1. MgO: MgO with 1 B, 1 O and 2 H added, and 2 Mg removed, in charge state −1, structure 402dd8: PBEsol energy relative to the initial configuration -0.31 eV
2. tetragonal NdNiRuAs2(112) surface (No. 129): RPBE Ea(CO(g) dissociative adsorption, RPBE) 0.36 eV, dissociation barrier of adsorbed CO (RPBE) 2.67 eV, CO dissociation TS energy (RPBE) 0.36 eV, DFT-RPBE adsorption energy Ead of molecularly adsorbed CO -2.31 eV
3. tetragonal ZrPd2Au (No. 139): r²SCAN volume per atom 16.7 Å³/atom
4. tetragonal Pd2CuAg5 (No. 123): r²SCAN formation energy from the elements -0.06 eV atom⁻¹
5. Pd9P (Cm), (13-1) surface: r²SCAN E_surf 1.45 J m-2
6. orthorhombic Cs2SnO3(110) surface (No. 63): r²SCAN valence band maximum below the vacuum level 3.21 eV
7. Cd2GeS4 (I-4): r²SCAN density 4.22 g/cc, E_compound − E_competing phases 13 meV per atom, cohesive energy of the solid 3.17 eV atom⁻¹
8. tetragonal LaIr2Si2 (No. 129), interstitial H: r²SCAN E_bind (single H interstitial) -0.20 eV, volume occupied by a single inserted H atom 2.6 Å3, change in total magnetization of the cell upon insertion of one H atom 0.00 Bohr magnetons
9. Ag/Pd(100) (ε = +2%, T = 297 K, F = 0.5 ML/s): PBE step-descent barrier 0.493 eV
10. tetragonal Mg2TiNi2 (No. 123): r²SCAN density 4.60 g/cc, cohesive energy of the solid 3.71 eV atom⁻¹, DOS(EF) 0.516 per eV per atom
11. orthorhombic Ba2Ge(100) surface (No. 62): r2SCAN+rVV10 E_surf 0.62 J m-2
12. rhombohedral Li3Ca3Cu2P2 (No. 160): PBE formation energy from the elements -0.62 eV atom⁻¹